First-principles data

Formula  Space group  System  measured  Method  Remark  Result
V2CrCo  P4/mmm  neutral Co-on-Cr antisite, 32-atom cell  -  r²SCAN  doubtful  avg. 1NN radial relaxation around the defect (+ outward, − inward) 0.011 Å; greatest distance moved by any host atom 0.019 Å
AlIn2Si3C3N3  P31m, #157  -  -  HSE  -  hole conductivity effective mass (directional harmonic mean) 0.488 m_e; energy relative to the composition-weighted average of AlSiCN and InSiCN in their P3m1 forms -11.20 meV/atom
GaAl3N2As2  Pm, #6  -  -  r²SCAN  -  a 5.752 Å; lattice parameter b 3.564 Å; lattice parameter c 6.165 Å
SnSi2  P2/m, #10  arsenic dopant on a silicon site (site 2 of 4), 1/16 substitution  -  HSE  doubtful  net spin magnetic moment per cell 0.250 μB; max. atomic spin moment ms 0.020 μB
scheelite lutetium orthovanadate  -  strontium dopant on a lutetium site, 1/4 substitution  -  WC  doubtful: it includes the strain energy of another functional's geometry  substitution energy 3.67 eV
CsYLuBr7  Amm2, #38  -  -  r²SCAN  -  ρ_calc 4.454 g cm⁻³; ⟨dNN⟩ 2.923 Å; a 5.545 Å; lattice parameter b 8.906 Å; lattice parameter c 14.44 Å; mean Y–neighbor distance (7 nearest neighbors) 2.862 Å
PbTi3O7  P21/m, #11  -  -  HSE  -  calculated largest eigenvalue gap in the neighborhood of the Fermi level 3.312 eV; calculated energy gap between occupied and unoccupied states 3.312 eV
Sr3TaN3  Cmcm, #63  -  -  GW (G0W0 from r2SCAN)  -  calculated VBM–CBM gap 1.94 eV
(110) La5YAg4 surface  P4/mmm, #123  10.6 Å slab  -  r2SCAN+rVV10+SOC  doubtful: it includes the strain energy of another functional's geometry  surface energy per unit area 0.98 J m-2
Y5Bi4Se  I4/m, #87  -  -  r2SCAN+D3(BJ)-ATM+SOC  doubtful: it includes the strain energy of another functional's geometry  E_form -1.31 eV/atom
Hf2SnGeO8  I-4m2  -  -  GGA-PBEsol  -  energy relative to the composition-weighted average of HfGeO4 and HfSnO4 in their I41/amd forms 11.19 meV/atom; polycrystalline shear modulus in the Voigt-Reuss-Hill approximation 65.31 GPa; polycrystalline Young's modulus (Hill) 177.2 GPa; highest phonon frequency at q = 0 for the cell used in the calculation 866.0 1/cm; Poisson's ratio (Voigt–Reuss–Hill average) 0.356; longitudinal sound velocity vl (polycrystalline) 6.172 km s⁻¹
Cu4Al4Te3SeS4  P1, #1  -  -  r²SCAN  doubtful  hole conductivity effective mass (directional harmonic mean) 0.590 m_e
keatite (silica)  -  aluminum dopant on a silicon site (site 1 of 2), 1/12 substitution  undoped SiO2 (phase not stated): band gap 9.0 eV (300 K)  MVS  -  calculated largest eigenvalue gap in the neighborhood of the Fermi level 6.618 eV; calculated energy gap between occupied and unoccupied states 0.000 eV
BaPt2Zn2  I4/mmm, #139  -  -  TM  -  density of states N(E) averaged over approximately EF ± 0.4 eV 0.375 states/eV per atom
FeNi2  Cmcm, #63  -  -  r²SCAN  -  density of states N(E) averaged over approximately EF ± 0.2 eV 0.646 states/eV per atom; spin polarisation near the Fermi level -56.94 %; max. atomic spin moment ms 3.104 μB
Ir4Sb4Te3S  R3, #146  -  -  HSEsol  -  calculated VBM–CBM gap 1.28 eV